DFT results

Task: estimate the r²SCAN+U and HSE06 result for As1 Ni1 O4 [I4_1md].
Answer: highest polar LO phonon frequency 784 cm-1

Task: estimate the r²SCAN and HSE06 result for Gd2MoO6 [I41/acd].
Answer: highest polar LO phonon frequency 921 cm-1

Q: What does r²SCAN and r²SCAN+rVV10 give for C4H14F5N2Sc [Ibam]?
A: The highest polar LO phonon frequency is 3492 cm-1.

Q: What does r²SCAN+rVV10 and PBEsol+U give for Mg1 Mn1 Te2 [P-4m2]?
A: The highest polar LO phonon frequency is 292 cm-1.

Task: estimate the r2SCAN meta-GGA result for SrTeO4 [Pbcn].
Answer: highest polar LO phonon frequency 792 cm-1

Task: estimate the r2SCAN meta-GGA result for Ba2 O1 P2 Zn2 [C2/m].
Answer: highest polar LO phonon frequency 448 cm-1

Q: What does r²SCAN and PBEsol give for Gd1 P1 S1 [Pnma]?
A: The highest polar LO phonon frequency is 392 cm-1.

Q: What does r²SCAN and r²SCAN+rVV10 give for Ba4 Ca1 S5 [R-3m]?
A: The highest polar LO phonon frequency is 287 cm-1.